DFT results

Zr6PtBi [Pm-3] by r²SCAN -> mean Zr Bader volume 18.4 Å^3, mean Pt Bader volume 30.9 Å^3, mean Bi Bader volume 30.4 Å^3
monoclinic calcium gallium niobium oxide Ca4GaNbO8 [P2_1/c] by r²SCAN -> energy separation between the two highest valence bands 0.00 eV
cubic intermetallic NbCrMn4 [F-43m] by r²SCAN -> atomic volume 14.1 Å^3/atom
tetragonal intermetallic LaCu9Zn2 [I4_1/amd] by r²SCAN -> spectral reflectance R(λ) at 450 nm 54 %, spectral reflectance R(λ) at 550 nm 59 %, spectral reflectance R(λ) at 633 nm 76 %, spectral reflectance R(λ) at 650 nm 78 %
monoclinic intermetallic YMg9Ag3 [C2/m] by r²SCAN -> EFG tensor eigenvalue V_zz for Y -1.08 ×10²¹ V/m², asymmetry parameter of the electric field gradient at Y 0.03
FrCdP [P4/nmm] by r2SCAN+rVV10 -> energy separation between the two highest valence bands 0.00 eV
tetragonal lanthanum rhodium germanide LaRh2Ge2 [I4/mmm] by r²SCAN -> real part of the dielectric function at 633 nm 1.8, imaginary part of the relative permittivity at 633 nm 16
monoclinic strontium bismuth iridium oxide SrBi2IrO6 [P2_1/c] by r²SCAN -> valence-band separation E_v1 − E_v2 within the VBM spin channel 0.09 eV
monoclinic potassium manganese bromide K2MnBr6 [P2_1/c] by r2SCAN+U+rVV10 -> valence-band hole effective mass at an angle of 2° to the reciprocal axis c* 1.1 mₑ, effective mass of holes at 2° to the a-axis 2.5 mₑ, m_h* along b 2.6 mₑ
monoclinic francium neptunium oxide FrNp3O9 [P2/m] by HSE -> calculated band gap 0.00 eV
tetragonal intermetallic Ir2MoAl [P4/mmm] by r²SCAN -> EFG tensor eigenvalue V_zz for Mo 2.00 ×10²¹ V/m², asymmetry parameter of the electric field gradient at Mo 0.00, magnitude of C_Q(Mo) 1.06 MHz, highest-frequency Mo NQR line 0.319 MHz, EFG tensor eigenvalue V_zz for Al -0.33 ×10²¹ V/m², asymmetry parameter of the electric field gradient at Al 0.00
C3H7NO7Zn [P212121] by r2SCAN+rVV10 -> N 2p PDOS per atom integrated over occupied states 3.6, occupied N 2p band centre relative to the VBM -7.85 eV, H 1s PDOS per atom integrated over occupied states 0.6, occupied H 1s band centre relative to the VBM -6.47 eV, Zn 3d PDOS per atom integrated over occupied states 10, occupied Zn 3d band centre relative to the VBM -3.82 eV
orthorhombic lanthanum gallium bismuth nitride La4GaBiN [Cmcm] by r2SCAN+rVV10 -> resistivity × MFP, worst axis 44.4 ×10⁻¹⁶ Ω m²
monoclinic radium niobium fluoride RaNbF6 [C2/m] by r²SCAN -> magnetisation μ_0M 0.091 T
NASICON-type AgHf2(PO4)3 by HSE -> calculated band gap 5.77 eV
tetragonal lanthanum palladium sulfide LaPd4S2 [P4_2/mnm] by r²SCAN -> resistivity × MFP, worst axis 39.7 ×10⁻¹⁶ Ω m²
tetragonal Na2ZnGeSe4 [I-4] by r2SCAN+rVV10 -> m_e* in the ab plane 0.28 mₑ, m_e* along c 0.30 mₑ
tetragonal strontium neodymium aluminum oxide SrNd2Al2O7 [I4/mmm] by r²SCAN -> m_e* in the ab plane 0.55 mₑ, m_e* along c 0.79 mₑ
tetragonal scandium titanium antimonide ScTiSb [I4/mmm] by r²SCAN -> N(E_F) with SOC 0.67 per eV per atom
trigonal intermetallic Zr2Pd4In3 [P-3m1] by r²SCAN -> D(E_F) 0.47 per eV per atom
CaBiO2F [P21/m] by r²SCAN -> shortest Bi–O distance 2.05 Å, shortest Ca–F distance 2.29 Å
beta-NaGaO2 by r²SCAN -> elastic constant C11 119 GPa, elastic constant C12 86.4 GPa, elastic constant C13 38.7 GPa, elastic constant C22 139 GPa, elastic constant C23 71.2 GPa, elastic constant C33 119 GPa
TmRh3C [Pm-3m] by r²SCAN -> N_5d(E_F) of Tm in states/(eV·Tm atom) 0.010, N_4d(E_F) of Rh in states/(eV·Rh atom) 0.10, N_2p(E_F) of C in states/(eV·C atom) 0.036
orthorhombic manganese scandium neptunium oxide MnSc2NpO8 [Cmmm] by r2SCAN+U -> magnitude of C_Q(Sc) 13.6 MHz, highest-frequency Sc NQR line 2.75 MHz
hexagonal LaSiO3F [P-62c] by r²SCAN -> shear modulus of elasticity 47.1 GPa, Young's modulus E 124 GPa, Poisson's ratio ν 0.32, crystallographic density D_x 4.93 g cm⁻³, K 113 GPa, universal elastic anisotropy index 0.18
orthorhombic intermetallic Sr3In2Sn3 [Cmcm] by r²SCAN -> N(E_F) with SOC 0.26 per eV per atom
rhombohedral barium tin niobium oxide Ba6SnNb4O18 [R-3m] by r²SCAN -> conduction-band effective mass 2.80 mₑ
monoclinic intermetallic Nb3InSn [P2_1/m] by r²SCAN -> interband part of Im ε(ω) at a photon energy of 0.5 eV 35, interband part of Im ε(ω) at a photon energy of 0.75 eV 36, interband part of Im ε(ω) at a photon energy of 1 eV 37, interband part of Im ε(ω) at a photon energy of 1.25 eV 33, interband part of Im ε(ω) at a photon energy of 1.5 eV 29, interband part of Im ε(ω) at a photon energy of 2 eV 22
monoclinic C4H12O3Si [P2_1/c] by r2SCAN + SOC -> valence-band spin splitting Δ_v 0.00 meV, valence-band spin-splitting constant 0.00 eV Å, energy separation of the spin-split conduction bands 0.00 meV, spin-splitting parameter α of the conduction band 0.00 eV Å
trigonal RbOsTeO6 [P312] by r²SCAN -> ΔH_f -1.29 eV atom⁻¹
tetragonal intermetallic ScMnCu4Ga2 [P4/mmm] by r²SCAN -> energy width ΔE of the hyperbolic window 0.00 eV, average interband dielectric loss factor ε″ over the 800–2500 nm band 26
orthorhombic Al2GeO5 [Cmcm] by r²SCAN -> EFG tensor eigenvalue V_zz for Al -1.29 ×10²¹ V/m², asymmetry parameter of the electric field gradient at Al 0.52, magnitude of C_Q(Al) 4.56 MHz, highest-frequency Al NQR line 1.30 MHz, EFG tensor eigenvalue V_zz for Ge 5.21 ×10²¹ V/m², asymmetry parameter of the electric field gradient at Ge 0.44